First-principles data

In the lab, PbCl2 (Pnma) shows an electronic permittivity of 4.5 (square of refractive index). DFT (r2SCAN) gives cotunnite (plumbous chloride) a high-frequency dielectric constant ε_∞ (r2SCAN) of 4.72.

r²SCAN+rVV10 predicts that BaGe2Br6 (P4/mmm) has a total magnetic moment per atom of 0.00 μB per atom.

r²SCAN+rVV10 predicts that Ba2Sb2P5Br (P21/m) has a theoretical density of 4.28 g cm⁻³ and an atomisation energy per atom of 3.70 eV/atom.

DFT (r2SCAN) predicts that Na2PdTe2 (Cmc21) (gap: own, wavelength: 589, thickness: 500) has a calculated absorption onset relative to the band gap of 0.53 eV, a calculated E_P at the smallest direct gap of 0.91 eV, a polarization anisotropy of the absorption onset of 0.13 eV, an α(589 nm) of 49.70 per μm, a photovoltaic efficiency limit for an absorber thickness of 500 nm of 14.1 % and a n(589 nm) of 2.77.

Boltzmann equation in PET-MAD, on a structure that the potential relaxed and DFT didn't predicts that tantalum oxide nitride (TaON) (Pca21) (temperature: 300) has a coherence (tunnelling) conductivity normalised to total κ_L at room temperature (BTE, MLIP force constants) of 5 %, a four-phonon scattering rate normalized to the total rate for heat-carrying phonons at room temperature (BTE with MLP force constants) of 4 % and a MLIP-BTE mean free path Λ_50 at 50% thermal conductivity accumulation at room temperature of 15.8 nm.

DFT (r2SCAN) predicts that CaZn2AsP (P2/m) has an electron effective mass m* of 0.37 mₑ.

DFT (r2SCAN) gives LiBaLuS3 (C2/m) an average volume per atom of 23.5 Å³/atom.

DD-r²SCANH with spin-orbit coupling predicts that Li10Hf2MoN8 (C2/m) has a calculated energy band gap of 3.58 eV.

hybrid DFT (HSE06) predicts that chalcopyrite manganese germanium diarsenide has a calculated energy band gap of 1.65 eV.

r²SCAN+rVV10 gives RbHgSeBr (C2221) a conduction-band density of states effective mass of 0.48 mₑ, a minimum directional electron effective mass of 0.31 mₑ, a maximum directional electron effective mass of 2.30 mₑ, a CB to CB+1 separation ΔE at the CBM k-point of 1.21 eV, a valence-band DOS effective mass of 2.06 mₑ and a smallest principal effective mass of holes of 0.95 mₑ.

r²SCAN+rVV10 gives K2NiSe2 (Immm) an incompressibility of 36 GPa.

DFT (r2SCAN) predicts that BeSiP2 (I-42d) has an average effective mass of the heavier carrier of 0.43 mₑ.